Simulation summary

PET-MAD-S 1.6 (machine-learned potential) gives AlIn2NAs2 (P3m1) a C44 of 29.04 GPa, a polycrystalline Poisson's ratio ν (Hill average) of 0.303, a Vickers hardness predicted by an empirical model of 5.211 GPa, a polycrystalline longitudinal sound velocity of 4.800 km s⁻¹, a transverse elastic wave velocity in the polycrystal of 2.552 km s⁻¹ and a Debye temperature (elastic) of 303.2 K.
PET-OMat-S (machine-learned potential) predicts that Cu4NiCo (P3m1) has a C44 of 49.88 GPa, a polycrystalline Poisson's ratio ν (Hill average) of 0.330, a polycrystalline longitudinal sound velocity of 5.171 km s⁻¹, a transverse elastic wave velocity in the polycrystal of 2.606 km s⁻¹ and a Debye temperature (elastic) of 386.0 K.
PET-MAD-S 1.6 (machine-learned potential) gives Zr3Rh2AuAl3 (P-62m) a C44 of 90.07 GPa, a polycrystalline Poisson's ratio ν (Hill average) of 0.313, a polycrystalline longitudinal sound velocity of 5.346 km s⁻¹, a transverse elastic wave velocity in the polycrystal of 2.791 km s⁻¹ and a Debye temperature (elastic) of 357.3 K.
MACE-MPA-0 (machine-learned potential) gives RbK2PtO4 (I-4m2) a C44 of 10.50 GPa, a polycrystalline Poisson's ratio ν (Hill average) of 0.279, a polycrystalline longitudinal sound velocity of 3.375 km s⁻¹, a transverse elastic wave velocity in the polycrystal of 1.869 km s⁻¹ and a Debye temperature (elastic) of 228.4 K.
PET-OMat-S (machine-learned potential) gives Ir5WV4 (P4/mmm) a C44 of 159.1 GPa, a polycrystalline Poisson's ratio ν (Hill average) of 0.288, a polycrystalline longitudinal sound velocity of 5.303 km s⁻¹, a transverse elastic wave velocity in the polycrystal of 2.896 km s⁻¹ and a Debye temperature (elastic) of 397.3 K.
MACE-MPA-0 (machine-learned potential) gives Pb2AlZr5 (I4/mcm) a C44 of 37.27 GPa, a polycrystalline Poisson's ratio ν (Hill average) of 0.295, a polycrystalline longitudinal sound velocity of 4.415 km s⁻¹, a transverse elastic wave velocity in the polycrystal of 2.381 km s⁻¹ and a Debye temperature (elastic) of 279.8 K.
MACE-MPA-0 (machine-learned potential) predicts that Mn2FeCo (R3m) has a C44 of 67.17 GPa, a polycrystalline Poisson's ratio ν (Hill average) of 0.285, a polycrystalline longitudinal sound velocity of 5.461 km s⁻¹, a transverse elastic wave velocity in the polycrystal of 2.996 km s⁻¹ and a Debye temperature (elastic) of 449.2 K.
HSE06 predicts that Sr3BaSb2O (I4mm) has a C44 of 23.08 GPa, a polycrystalline Poisson's ratio ν (Hill average) of 0.223, a polycrystalline longitudinal sound velocity of 3.889 km s⁻¹, a transverse elastic wave velocity in the polycrystal of 2.321 km s⁻¹ and a Debye temperature (elastic) of 240.9 K.
PET-OMat-S+D3(BJ) (machine-learned potential) predicts that SnCs2Br4I2 (I4/mmm) has a C44 of 8.07 GPa, a polycrystalline Poisson's ratio ν (Hill average) of 0.297, a polycrystalline longitudinal sound velocity of 2.095 km s⁻¹, a transverse elastic wave velocity in the polycrystal of 1.126 km s⁻¹ and a Debye temperature (elastic) of 110.4 K.
PET-MAD-S 1.6 (machine-learned potential) gives CuPd2Mg6 (P-3m1) a C44 of 16.75 GPa, a polycrystalline Poisson's ratio ν (Hill average) of 0.329, a polycrystalline longitudinal sound velocity of 4.573 km s⁻¹, a transverse elastic wave velocity in the polycrystal of 2.308 km s⁻¹ and a Debye temperature (elastic) of 297.2 K.
SevenNet-0 (machine-learned potential) predicts that ordered CaAuAs0.5Sb0.5 (P3m1) has a C44 of 14.74 GPa, a polycrystalline Poisson's ratio ν (Hill average) of 0.368, a polycrystalline longitudinal sound velocity of 2.902 km s⁻¹, a transverse elastic wave velocity in the polycrystal of 1.326 km s⁻¹ and a Debye temperature (elastic) of 153.3 K.
CHGNet 0.3.0 (machine-learned potential) predicts that Fe2Ba3O8 (R-3m) has a C44 of 22.24 GPa and a polycrystalline Poisson's ratio ν (Hill average) of 0.416.
PET-OMAD-S (machine-learned potential) gives Sc4HfAl2 (R-3m) a C44 of 38.48 GPa, a polycrystalline Poisson's ratio ν (Hill average) of 0.288, a polycrystalline longitudinal sound velocity of 5.024 km s⁻¹, a transverse elastic wave velocity in the polycrystal of 2.743 km s⁻¹ and a Debye temperature (elastic) of 333.4 K.
EAM (force field) predicts that Ni2Fe7 (P-3m1) has a C44 of 59.82 GPa, a polycrystalline Poisson's ratio ν (Hill average) of 0.379, a polycrystalline longitudinal sound velocity of 5.667 km s⁻¹, a transverse elastic wave velocity in the polycrystal of 2.500 km s⁻¹ and a Debye temperature (elastic) of 375.8 K.
PET-OMAD-S (machine-learned potential) gives CdCsAs (P4/nmm) a C44 of 10.23 GPa, a polycrystalline Poisson's ratio ν (Hill average) of 0.228, a polycrystalline longitudinal sound velocity of 2.550 km s⁻¹, a transverse elastic wave velocity in the polycrystal of 1.514 km s⁻¹ and a Debye temperature (elastic) of 159.7 K.
PET-OMat-S (machine-learned potential) predicts that IrPt3Ni3 (R-3) has a C44 of 76.73 GPa, a polycrystalline Poisson's ratio ν (Hill average) of 0.331, a polycrystalline longitudinal sound velocity of 4.476 km s⁻¹, a transverse elastic wave velocity in the polycrystal of 2.250 km s⁻¹ and a Debye temperature (elastic) of 315.5 K.
SevenNet-l3i5 (machine-learned potential) gives Li2PbGeSe4 (I-42m) a C44 of 12.69 GPa, a polycrystalline Poisson's ratio ν (Hill average) of 0.348, a polycrystalline longitudinal sound velocity of 2.761 km s⁻¹, a transverse elastic wave velocity in the polycrystal of 1.332 km s⁻¹ and a Debye temperature (elastic) of 152.8 K.
PET-MAD-S 1.6 (machine-learned potential) gives Cu2Mg2Ca (I4/mmm) a C44 of 24.25 GPa, a polycrystalline Poisson's ratio ν (Hill average) of 0.309, a polycrystalline longitudinal sound velocity of 4.724 km s⁻¹, a transverse elastic wave velocity in the polycrystal of 2.482 km s⁻¹ and a Debye temperature (elastic) of 302.2 K.
MACE-MPA-0 (machine-learned potential) predicts that HfNbMn2 (P4/mmm) has a C44 of 62.24 GPa, a polycrystalline Poisson's ratio ν (Hill average) of 0.312, a polycrystalline longitudinal sound velocity of 5.367 km s⁻¹, a transverse elastic wave velocity in the polycrystal of 2.807 km s⁻¹ and a Debye temperature (elastic) of 378.6 K.
PET-OMat-S (machine-learned potential) gives CuMgP (P-62m) a C44 of 37.38 GPa, a polycrystalline Poisson's ratio ν (Hill average) of 0.284, a polycrystalline longitudinal sound velocity of 5.991 km s⁻¹, a transverse elastic wave velocity in the polycrystal of 3.293 km s⁻¹ and a Debye temperature (elastic) of 444.5 K.
PBEsol gives HfFe2F8 (I-42m) a C44 of 20.09 GPa, a maximum atom-resolved spin moment of 3.488 Bohr magnetons, a polycrystalline Poisson's ratio ν (Hill average) of 0.379, a polycrystalline longitudinal sound velocity of 5.313 km s⁻¹, a transverse elastic wave velocity in the polycrystal of 2.346 km s⁻¹ and a Debye temperature (elastic) of 348.0 K.
MACE-MPA-0 (machine-learned potential) predicts that Au2SbTe (R-3m) has a C44 of 34.55 GPa, a polycrystalline Poisson's ratio ν (Hill average) of 0.384, a polycrystalline longitudinal sound velocity of 2.995 km s⁻¹, a transverse elastic wave velocity in the polycrystal of 1.298 km s⁻¹ and a Debye temperature (elastic) of 150.7 K.
EAM (force field) predicts that Ag3Al5 (P4/mmm) has a C44 of 35.72 GPa, a polycrystalline Poisson's ratio ν (Hill average) of 0.356, a polycrystalline longitudinal sound velocity of 4.706 km s⁻¹, a transverse elastic wave velocity in the polycrystal of 2.228 km s⁻¹ and a Debye temperature (elastic) of 291.8 K.
EAM (force field) predicts that AgCu9 (P4/m) has a C44 of 75.34 GPa, a polycrystalline Poisson's ratio ν (Hill average) of 0.357, a polycrystalline longitudinal sound velocity of 4.717 km s⁻¹, a transverse elastic wave velocity in the polycrystal of 2.223 km s⁻¹ and a Debye temperature (elastic) of 321.6 K.
SevenNet-l3i5 (machine-learned potential) gives Zn2AgAu2Sr (P-3m1) a C44 of 8.19 GPa, a polycrystalline Poisson's ratio ν (Hill average) of 0.415, a polycrystalline longitudinal sound velocity of 2.775 km s⁻¹, a transverse elastic wave velocity in the polycrystal of 1.058 km s⁻¹ and a Debye temperature (elastic) of 128.8 K.
PET-OMat-S (machine-learned potential) predicts that MgLa3Al2 (P-3m1) has a C44 of 22.13 GPa, a polycrystalline Poisson's ratio ν (Hill average) of 0.244, a polycrystalline longitudinal sound velocity of 3.969 km s⁻¹, a transverse elastic wave velocity in the polycrystal of 2.308 km s⁻¹ and a Debye temperature (elastic) of 249.7 K.
PET-OMat-S (machine-learned potential) gives BiCa2S (R-3m) a C44 of 32.50 GPa, a polycrystalline Poisson's ratio ν (Hill average) of 0.272, a polycrystalline longitudinal sound velocity of 3.931 km s⁻¹, a transverse elastic wave velocity in the polycrystal of 2.200 km s⁻¹ and a Debye temperature (elastic) of 239.5 K.
PBEsol predicts that AlMnSi (I4mm) has a C44 of 194.4 GPa, a polycrystalline Poisson's ratio ν (Hill average) of 0.186, a polycrystalline longitudinal sound velocity of 8.554 km s⁻¹, a transverse elastic wave velocity in the polycrystal of 5.315 km s⁻¹ and a Debye temperature (elastic) of 763.9 K.
PET-MAD-S 1.6 (machine-learned potential) predicts that Au2PtIrBa6 (R3) has a C44 of 14.46 GPa and a polycrystalline Poisson's ratio ν (Hill average) of 0.339.
MACE-MPA-0 (machine-learned potential) predicts that La6NbO12 (R-3) has a C44 of 40.52 GPa, a polycrystalline Poisson's ratio ν (Hill average) of 0.331, a polycrystalline longitudinal sound velocity of 5.229 km s⁻¹, a transverse elastic wave velocity in the polycrystal of 2.629 km s⁻¹ and a Debye temperature (elastic) of 346.2 K.
PBEsol gives SrB2C2 (P4/mbm) a C44 of 57.36 GPa, a polycrystalline Poisson's ratio ν (Hill average) of 0.215, a polycrystalline longitudinal sound velocity of 8.261 km s⁻¹, a transverse elastic wave velocity in the polycrystal of 4.974 km s⁻¹ and a Debye temperature (elastic) of 722.3 K.
SevenNet-0 (machine-learned potential) gives Ti3IrCo2 (P-3m1) a C44 of 11.02 GPa, a polycrystalline Poisson's ratio ν (Hill average) of 0.450, a polycrystalline longitudinal sound velocity of 4.641 km s⁻¹, a transverse elastic wave velocity in the polycrystal of 1.404 km s⁻¹ and a Debye temperature (elastic) of 197.8 K.